PBEsol+DMFT predicts that Hg2MnZnS2Se2 (P1) (-1.5% biaxial strain in the (001) plane) has a largest lasting moment of a d shell in the paramagnet of 4.781 μB and a largest instantaneous moment of a d shell of 4.805 μB. GGA-PBEsol gives EuSnSeTe (R-3m) an elastic constant C33 of 67.58 GPa, an elastic constant C44 of 42.57 GPa, a largest spin moment on one atom of 6.815 μB, a Poisson's ratio (Hill average) of 0.272, a longitudinal speed of sound in a polycrystal of 3.451 km/s and a transverse speed of sound in a polycrystal of 1.930 km/s. r²SCAN gives NaIrSe2 (R-3m) a hole mass (harmonic mean over directions) of 0.982 m_e. HSE06+BSE predicts that HfZrO4 (Cmmm) (at 9 GPa) has a binding energy of the lowest direct exciton of 0.424 eV and a refractive index at 589 nm with excitons of 2.209. HSE gives MgHg2Zn3Se6 (P3m1) a mean electron mass of 0.10 m_e. r2SCAN+D3(BJ)-ATM predicts that AgCd2GaS4 (I-42m) (remark: doubtful: it includes the strain energy of another functional's geometry) has an energy of formation of -0.77 eV/atom. r²SCAN predicts that Nb4Mo3Pt (Pmmm) (under biaxial strain of +4.5% in the (001) plane) has a lowest optical phonon at the zone centre (negative if imaginary) of 67.19 cm⁻¹. GGA-PBEsol gives ε-titanium monoxide (remark: doubtful) a resistivity from phonons at 300 K (in the basal plane) of 23.33 μΩ cm, a resistivity from phonons at 300 K (along c) of 23.14 μΩ cm, an electron-phonon coupling constant λ of 0.097 and an electrons' mean free path at 300 K of 21.67 nm. Experiment gives TiO (phase not stated) a resistivity of 170 μΩ cm. Experiment gives TiO (α-TiO (NaCl type), Fm-3m) a resistivity of 281 μΩ cm (298 K, high-temperature phase, quenched from 1100 C). optB88-vdW predicts that Ge5Si2C (Cmm2) has a density of states within about 0.2 eV of the Fermi level of 0.082 states/eV per atom. DFT-LDA predicts that NbCo3Al2 (P4/mmm) (at a pressure of 5 GPa) has a volume of 11.5 Å³/atom. GGA-PBEsol gives Zr3Si4C7 (R3m) a lowest optical phonon at the zone centre (negative if imaginary) of -49.59 cm⁻¹. rev-vdW-DF2 predicts that YRhAuCd (Pmmm) has a density of states within about 0.2 eV of the Fermi level of 0.592 states/eV per atom and a mean Fermi velocity of 5.112 10⁵ m/s. MACE-MPA-0+D3(BJ) (machine-learned potential) gives NaFeO6Br (P312) (remark: doubtful: it relaxed to a cell whose proportions differ from the given one's by over 8%) a volume of 12.0 Å³/atom. PET-OMat-S (machine-learned potential) predicts that Ta4ZnAlN2 (P-6m2) has a lowest optical phonon at the zone centre (negative if imaginary) of 54.89 cm⁻¹. HSE06+D3 predicts that Mo2SSe2Te (Pm) (under biaxial strain of -1% in the (001) plane) has a computed band gap of 1.39 eV. GGA-PBEsol predicts that In4S4TeSe (Imm2) has a volume of 30.8 Å³/atom.